DFT results

When Ag2ScInBr6 [R3] is calculated with PET-MAD-S 1.6 (machine-learned potential) (remark: without LO-TO splitting), the top optical phonon is 226 cm-1. When Zr2C [P-3m1] is calculated with DFT (r2SCAN) (remark: without LO-TO splitting), the top optical phonon is 541 cm-1. When Hg3Se2Te [C2] is calculated with DFT (PBEsol) (remark: without LO-TO splitting), the top optical phonon is 212 cm-1. We ran HSE06+D3(BJ) on ThSe2Cl2 [C2/m] (+3% biaxial strain in the (001) plane, other dimensions held) (remark: without LO-TO splitting) and found that its top optical phonon is 302 cm-1. We ran PET-OMAD-S (machine-learned potential) on ZrTiGe2Si2 [C2] (remark: without LO-TO splitting) and found that its top optical phonon is 371 cm-1. We ran DFT (r2SCAN) on TiSiC2 [P-4m2] (remark: without LO-TO splitting) and found that its top optical phonon is 774 cm-1. When Zr6HfAl [P-6m2] (in the unit cell of Ti6HfAl) is calculated with DFT (r2SCAN) (remark: without LO-TO splitting), the top optical phonon is 356 cm-1. When hexagonal PdTe (ε_biax = +2.4% in the (10-10) plane, all other strains zero) is calculated with DFT (PBEsol) (remark: without LO-TO splitting), the top optical phonon is 159 cm-1. We ran hybrid DFT (HSE06) on CsO2Cl [C2/c] (remark: without LO-TO splitting) and found that its top optical phonon is 901 cm-1. When Mg2Cd4TeSSe4 [C2/m] ((001) in-plane biaxial strain of -2.25%) is calculated with N12 (remark: without LO-TO splitting), the top optical phonon is 239 cm-1. When InGaSSe [R3m] is calculated with vdW-DF3-opt1 (remark: without LO-TO splitting), the top optical phonon is 298 cm-1. We ran DFT (r2SCAN) on Ga3Al5P8 [R3m] (remark: without LO-TO splitting) and found that its top optical phonon is 484 cm-1.